HfBi (space group P213) by PBEsol -> lowest zone-center optical phonon frequency (negative if imaginary) 69.30 cm-1
sodium barium arsenide (NaBaAs) (space group P-62m) by PBEsol -> lowest zone-center optical phonon frequency (negative if imaginary) 67.00 cm-1
MgPb<sub>4</sub>S<sub>2</sub>Se<sub>3</sub> (space group R-3m) by PBEsol -> lowest zone-center optical phonon frequency (negative if imaginary) 34.82 cm-1
AgCuAl4 (space group C2/m) by PBEsol -> lowest zone-center optical phonon frequency (negative if imaginary) 73.11 cm-1
intermetallic Mn<sub>4</sub>Fe<sub>4</sub>Ni (space group I4/mmm) by MACE-MPA-0 (machine-learned potential) -> lowest zone-center optical phonon frequency (negative if imaginary) 75.45 cm-1
C3H9Br2IS (space group C2/c), at 2 GPa by HSE06 -> lowest zone-center optical phonon frequency (negative if imaginary) 11.07 cm-1
Ga<sub>2</sub>SeTe<sub>2</sub> (space group R-3m) by rVV10 -> lowest zone-center optical phonon frequency (negative if imaginary) -86.75 cm-1
ordered Hg<sub>0.25</sub>Zn<sub>0.75</sub>S (space group P3m1), +1% biaxial strain in the (0001) plane by PBEsol -> lowest zone-center optical phonon frequency (negative if imaginary) 30.08 cm-1
ordered Mg<sub>0.5</sub>Zn<sub>0.5</sub>O (space group I-42d), +1.5% biaxial strain in the (001) plane by PBEsol -> lowest zone-center optical phonon frequency (negative if imaginary) 151.8 cm-1, mean clamped-ion dielectric constant 3.774, directionally averaged long-wavelength refractive index 1.943
Co2NiIn (space group P4/mmm) by r2SCAN -> lowest zone-center optical phonon frequency (negative if imaginary) 119.5 cm-1
intermetallic Mg<sub>6</sub>Rh<sub>2</sub>Pt (space group P-3m1) by PET-OMAD-S (machine-learned potential) -> lowest zone-center optical phonon frequency (negative if imaginary) 63.36 cm-1
ordered Mg<sub>0.5</sub>Hg<sub>0.5</sub>Se<sub>0.25</sub>Te<sub>0.75</sub> (space group P3m1) by MACE-MPA-0 (machine-learned potential) -> lowest zone-center optical phonon frequency (negative if imaginary) 23.21 cm-1